DFT results

## B₃LaMn₄O₁₀ (Cm, No. 8)
r2SCAN+U results
electron mass (along c): 0.46 m_e
electron mass (along b): 0.52 m_e
electron mass (normal to the bc plane): 0.64 m_e

## Al₃MgPt₄ (Pmma, No. 51)
r²SCAN results
mean Bader basin volume (Mg): 4.8 Å³
mean Bader basin volume (Pt): 23.9 Å³
mean Bader basin volume (Al): 5.4 Å³